{"compound": "wurtzite AlN", "space_group": "P63mc", "system": "Sc on Al's site next to interstitial N, charge +1, spin 1, about Cs symmetry, nucleus: Al with 4 N at 1.86 to 1.90 Å, 4.34 Å from the atom with the most spin, mean of 2 alike", "method": "HSE06 hybrid DFT", "remark": "the isotropic part lacks core polarization", "smallest-magnitude principal value of the ²⁷Al hyperfine tensor [MHz]": 2.67, "principal ²⁷Al hyperfine coupling of second-largest magnitude [MHz]": 2.72, "²⁷Al principal hyperfine constant A_ii (largest in magnitude) [MHz]": 4.27}
{"compound": "α-Al2O3", "system": "Ca–Ca complex (Ca_Al–Ca_Al), charge -1, spin 1/2, about C1 symmetry, nucleus: Al with 6 O at 1.84 to 1.99 Å, 1.85 Å from the atom with the most spin", "method": "HSE06 hybrid DFT", "remark": "the isotropic part lacks core polarization", "smallest-magnitude principal value of the ²⁷Al hyperfine tensor [MHz]": -10.1, "principal ²⁷Al hyperfine coupling of second-largest magnitude [MHz]": -13.0, "²⁷Al principal hyperfine constant A_ii (largest in magnitude) [MHz]": -13.3}